Computed values

With HISS, we obtain for the (11-20) rhombohedral Zn2AgBa surface (R3m) (6.7 Å thick film) (remark: doubtful: it includes the strain energy of another functional's geometry) a surface energy per unit area of 0.62 J m-2.
Calculations on the (11-20) rhombohedral PbMgS2 surface (R-3m) (7.8 Å thick film) with r2SCAN+rVV10 yield a surface energy per unit area of 0.58 J m-2.
With PET-OMat-S+D3(BJ) (machine-learned potential), we obtain for the (11-20) rhombohedral ordered Mg0.4Zn0.6S0.2Te0.8 surface (R3m) (6.4 Å thick film) a surface energy per unit area of 0.49 J m-2.
Calculations on the (101) tetragonal ordered Ta2Ge0.5Si0.5 surface (P4/mcc) (5.9 Å thick film) with PET-OMat-S (machine-learned potential) yield a surface energy per unit area of 2.29 J m-2.
Calculations on the (100) tetragonal Pd8W surface (I4/mmm) (8.2 Å thick film) with EAM (force field) yield a surface energy per unit area of 1.65 J m-2.
With HSE06, we obtain for the (100) tetragonal NbTi4Ge3 surface (I4/mcm) (10.0 Å thick film) (remark: doubtful: it includes the strain energy of another functional's geometry) a surface energy per unit area of 2.29 J m-2.
With r²SCAN, we obtain for the (100) monoclinic FeSc5 surface (C2/m) (15.3 Å thick film) a surface energy per unit area of 1.10 J m-2.
With SevenNet-l3i5 (machine-learned potential), we obtain for the (100) monoclinic Mo9W2 surface (C2/m) (9.6 Å thick film) a surface energy per unit area of 3.32 J m-2.
With HSE06, we obtain for the (10-11) trigonal RaAs2O6 surface (P-31m) (3.5 Å thick film) a surface energy per unit area of 0.30 J m-2.
With LDA, we obtain for the (11-20) rhombohedral Al2B3P4As surface (R3m) (3.5 Å thick film) (remark: doubtful: it includes the strain energy of another functional's geometry) a surface energy per unit area of 0.77 J m-2.
Calculations on the (10-10) rhombohedral Al3Pd4Zr surface (R-3m) (5.0 Å thick film) with HSE06 (remark: doubtful: it includes the strain energy of another functional's geometry) yield a surface energy per unit area of 1.43 J m-2.
With HSE06, we obtain for the (010) orthorhombic Al2GaAg3 surface (Pmmn) (8.7 Å thick film) (remark: doubtful: it includes the strain energy of another functional's geometry) a surface energy per unit area of 0.92 J m-2.